DFT results

HISS run on Si vacancy with added 3 H near the interface of nitrided SiO2 on 4H-SiC(11-20), 4H-SiC side, 2.2 Å from interface no. 1 (remark: one site in one model; a metastable level in HSE06; the defect moves or rebonds away from this site; includes a wider rearrangement of the stack; its depth differs with its charge; the same calculation in HSE06 missed its lab check) finished: ε(+3/+2) − E_VBM, 4H-SiC = 0.59 eV